First-principles data

r2SCAN+rVV10 run on GeAsP [P1] finished: hole DOS mass mdh = 1.3 m_0, effective density of states in the valence band at room temperature = 3.5e+19 cm^-3, ΔE(VB1–VB2) = 0.91 eV